First-principles data

Crystal; Case; Method; Remark; Result
a-SiO2/a-InGaZnO4 interface with a nearby oxygen vacancy; 5.9 Å into the amorphous SiO2 from interface 2, total charge 0, reaction: Si-Si + H2 → Si-H + H-Si; HSE06; "one path at one site in one model; may include a change elsewhere in the stack; not checked against measurements"; "activation energy of the forward reaction 2.55 eV; energy of the transition state relative to the final state 2.05 eV; reaction energy (negative = exothermic) 0.50 eV"
amorphous InGaZnO4 with a low mass density of 4.75 g cm⁻³; "O atom (bonded to 3 In and 1 Ga; 3.29 Å from the defect) at an O vacancy (charge +2; the missing O was bonded to 1 In, 1 Ga and 1 Zn; nearest metals Zn at 2.3 Å, In at 3.3 Å, Ga at 3.3 Å and In at 3.6 Å)"; LAK on r²SCAN geometries; "such values missed their lab check; a learned potential made the glass"; ¹⁷O quadrupolar coupling constant C_Q -3.77 MHz
surface reaction CCCHCHCHO(ads) + O(ads) → CCCHCCHO(ads) + OH(ads) on Cu(111); -; rev-vdW-DF2; not checked against measurements; ΔE of reaction with adsorbates at infinite separation -0.20 eV
CCHCHCO* dissociation into CHCHC* and CO* on Ru(10-11); -; harmonic transition-state theory on RPBE//rev-vdW-DF2; -; "log10 k_fwd (s⁻¹) at 200 °C 7.5; log10 k_fwd (s⁻¹) at 300 °C 8.7; log10 k_fwd (s⁻¹) at 400 °C 9.5; log10 of the reverse rate coefficient in s⁻¹ per surface site at 300 °C, for unit coverages of the reacting species 1.3"